{"formula": "Fe4Al3", "sg": "I4/mmm", "xc": "DFT (r2SCAN)", "mean density of states in a window of roughly ±0.2 eV centred on EF [states/eV per atom]": 0.454, "spin polarization near the Fermi level [%]": -22.11, "maximum spin magnetic moment on a single atom [μB]": 2.654}
{"formula": "W2Nb", "sg": "P-3m1", "xc": "r2SCAN+SOC", "mean density of states in a window of roughly ±0.2 eV centred on EF [states/eV per atom]": 0.409}
{"formula": "Rh3MnSc2(010) surface", "sg": "Cmmm", "case": "thickness t = 6.6 Å", "xc": "HSEsol", "mean density of states in a window of roughly ±0.2 eV centred on EF [states/eV per atom]": 0.376, "spin polarization near the Fermi level [%]": -2.88, "maximum spin magnetic moment on a single atom [μB]": 4.129}
{"formula": "AlAgSr2(010) surface", "sg": "P21/m", "case": "thickness t = 9.3 Å", "xc": "hybrid DFT (HSE06)", "mean density of states in a window of roughly ±0.2 eV centred on EF [states/eV per atom]": 0.575}
{"formula": "Au4Pd4Cr(100) surface", "sg": "I4/mmm", "case": "thickness t = 8.4 Å", "xc": "HSEsol", "remark": "not the ground state", "mean density of states in a window of roughly ±0.2 eV centred on EF [states/eV per atom]": 0.310, "spin polarization near the Fermi level [%]": 1.53, "maximum spin magnetic moment on a single atom [μB]": 3.639}
{"formula": "ZnPt7Si2(100) surface", "sg": "I4/mmm", "case": "thickness t = 7.9 Å", "xc": "optPBE-vdW", "mean density of states in a window of roughly ±0.2 eV centred on EF [states/eV per atom]": 0.612}
{"formula": "Zn2AuBaSi(100) surface", "sg": "I4mm", "case": "thickness t = 6.6 Å", "xc": "DFT (r2SCAN)", "mean density of states in a window of roughly ±0.2 eV centred on EF [states/eV per atom]": 0.486}
{"formula": "C14 TiCr2", "sg": "P63/mmc", "case": "(10-10) surface, 12.5 Å film", "xc": "vdW-DF2", "mean density of states in a window of roughly ±0.2 eV centred on EF [states/eV per atom]": 1.118}
{"formula": "ZrIrPtZn", "sg": "I-4m2", "xc": "DFT (PBEsol)", "mean density of states in a window of roughly ±0.2 eV centred on EF [states/eV per atom]": 0.315, "mean Fermi velocity ⟨vF⟩ [10⁵ m/s]": 7.284}
{"formula": "Ba8AuIn2", "sg": "C2/m", "case": "(001) surface, 22.7 Å film", "xc": "hybrid DFT (HSE06)", "mean density of states in a window of roughly ±0.2 eV centred on EF [states/eV per atom]": 0.814}
{"formula": "GaZn4Pt5(101) surface", "sg": "P4/mmm", "case": "thickness t = 8.4 Å", "xc": "DFT (r2SCAN)", "mean density of states in a window of roughly ±0.2 eV centred on EF [states/eV per atom]": 0.268}
{"formula": "IrSnSe4", "sg": "C2/m", "case": "sheet, 1 layer", "xc": "r2SCAN+D3(BJ)-ATM", "mean density of states in a window of roughly ±0.2 eV centred on EF [states/eV per atom]": 0.805}
{"formula": "MgPtIn", "case": "(110) film, about 11 Å thick, with Ga for the outermost In", "xc": "HISS+SOC", "mean density of states in a window of roughly ±0.2 eV centred on EF [states/eV per atom]": 0.393}
{"formula": "Zn2Co5Mn(100) surface", "sg": "I4/mmm", "case": "thickness t = 8.0 Å", "xc": "DFT (r2SCAN)", "mean density of states in a window of roughly ±0.2 eV centred on EF [states/eV per atom]": 0.645, "spin polarization near the Fermi level [%]": -42.77, "maximum spin magnetic moment on a single atom [μB]": 3.888}
{"formula": "MoPAs(010) surface", "sg": "Cmc21", "case": "thickness t = 5.7 Å", "xc": "DFT (LDA)", "mean density of states in a window of roughly ±0.2 eV centred on EF [states/eV per atom]": 0.771}
{"formula": "HfPdCuIn", "sg": "F-43m", "case": "(110) surface, 9.1 Å film", "xc": "hybrid DFT (HSE06)", "mean density of states in a window of roughly ±0.2 eV centred on EF [states/eV per atom]": 0.374}